DFT results

At the r²SCAN level, P on Zr's site in ZrO2 (Pca21) shows a Bader charge of the P atom (defect charge +1) of 3.86 e and a Bader charge of the P atom (defect charge -1) of 2.32 e.
According to r2SCAN+rVV10, a P substitutional on As in monoclinic As₂Se₃ (C2/m, monoclinic) (on the 4i site with 3 Se neighbours at a mean 2.47 Å) has a Bader charge of the P atom (defect charge 0) of 0.35 e, a Bader charge of the P atom (defect charge -2) of 0.17 e and a Bader charge of the P atom (defect charge -4) of 0.13 e.
At the r2SCAN+rVV10 level, a neutral P atom on C's site in H-covered diamond(001)-2×1 (1.01 nm² cell) (remark: a carrier lies partly on the slab's underside; its electronic state is in doubt) shows a Bader charge of the P atom (in the third atomic layer (between the dimer rows)) of 3.08 e, a Bader charge of the P atom (in the third atomic layer (under a dimer row)) of 3.20 e, a Bader charge of the P atom (in the fourth atomic layer (between the dimer rows)) of 3.11 e, a Bader charge of the P atom (in the fourth atomic layer (under a dimer row)) of 3.28 e, a Bader charge of the P atom (in the sixth atomic layer) of 3.22 e and a Bader charge of the P atom (in the ninth atomic layer) of 3.22 e.
According to r2SCAN+rVV10, interstitial P in 2H-WSe2 (P63/mmc) has a Bader charge of the P atom (defect charge +1) of -0.31 e, a Bader charge of the P atom (defect charge 0) of -0.33 e and a Bader charge of the P atom (defect charge -1) of -0.30 e.
According to r²SCAN, P in an interstitial position in monoclinic Al₇BN₈ (Cm, monoclinic) (an ordered alloy) has a Bader charge of the P atom (defect charge +3) of 2.21 e, a Bader charge of the P atom (defect charge +1) of 0.55 e, a Bader charge of the P atom (defect charge 0) of -0.22 e, a Bader charge of the P atom (defect charge -1) of -0.65 e and a Bader charge of the P atom (defect charge -3) of -2.16 e.
According to r²SCAN, a P substitutional on O in rhombohedral ZnInGaO₄ (R3m, rhombohedral) (on the 3a site with 3 Ga neighbours at a mean 1.91 Å) has a Bader charge of the P atom (defect charge +5) of 2.66 e, a Bader charge of the P atom (defect charge +3) of 2.65 e, a Bader charge of the P atom (defect charge +1) of 0.12 e and a Bader charge of the P atom (defect charge -1) of -1.06 e.
According to r2SCAN+rVV10, P in an interstitial position in alpha-SnO (P4/nmm, tetragonal) has a Bader charge of the P atom (defect charge -1) of -1.09 e.
According to r2SCAN+rVV10, a P substitutional on Se in alpha-GeSe (Pnma, orthorhombic) has a Bader charge of the P atom (defect charge -1) of -0.81 e.
At the r²SCAN level, a P substitutional on Si in zircon-type HfSiO₄ (remark: this charge state isn't settled) shows a Bader charge of the P atom (defect charge -3) of 0.98 e.
At the r2SCAN+rVV10 level, a P substitutional on Te in 2H-MoTe₂ (P6₃/mmc, hexagonal) shows a Bader charge of the P atom (defect charge 0) of -0.63 e and a Bader charge of the P atom (defect charge -1) of -0.68 e.
According to r²SCAN, a P substitutional on Ga in monoclinic GaAl₇N₈ (Cm, monoclinic) (an ordered alloy) has a Bader charge of the P atom (defect charge +2) of 3.50 e and a Bader charge of the P atom (defect charge 0) of 1.94 e.
At the r²SCAN level, P in an interstitial position in cubic GaAs shows a Bader charge of the P atom (defect charge +1) of -0.42 e, a Bader charge of the P atom (defect charge 0) of -0.65 e and a Bader charge of the P atom (defect charge -1) of -0.78 e.
At the r²SCAN level, a P substitutional on O in cuprite Cu₂O shows a Bader charge of the P atom (defect charge 0) of -0.42 e and a Bader charge of the P atom (defect charge -1) of -0.48 e.
According to r²SCAN, P in an interstitial position in wurtzite AlN (P6₃mc, hexagonal) has a Bader charge of the P atom (defect charge +5) of 3.57 e, a Bader charge of the P atom (defect charge +3) of 1.89 e, a Bader charge of the P atom (defect charge +1) of 0.33 e, a Bader charge of the P atom (defect charge 0) of -0.25 e and a Bader charge of the P atom (defect charge -1) of -0.89 e.
According to r²SCAN, a P substitutional on Ge in zincblende GeSi (F4̄3m, cubic) has a Bader charge of the P atom (defect charge +1) of -1.50 e and a Bader charge of the P atom (defect charge 0) of -1.50 e.
At the r²SCAN level, a P substitutional on O in tetragonal HfO₂ (remark: this charge state isn't settled) shows a Bader charge of the P atom (defect charge +7) of 3.81 e and a Bader charge of the P atom (defect charge -1) of -1.45 e.
According to r²SCAN, interstitial P in Si2ON2 (Cmc21) has a Bader charge of the P atom (defect charge +3) of 1.93 e, a Bader charge of the P atom (defect charge +2) of 1.25 e, a Bader charge of the P atom (defect charge +1) of 0.48 e, a Bader charge of the P atom (defect charge 0) of -0.09 e, a Bader charge of the P atom (defect charge -1) of -0.44 e and a Bader charge of the P atom (defect charge -3) of -1.92 e.
At the r²SCAN level, P on Ti's site in tetragonal PbTiO3 (P4mm) shows a Bader charge of the P atom (defect charge +1) of 3.86 e and a Bader charge of the P atom (defect charge -1) of 2.39 e.
According to r²SCAN, interstitial P in C (Fd-3m) (remark: the guest may have taken a host atom's site; this charge state isn't settled) has a Bader charge of the P atom (defect charge +2) of 3.28 e.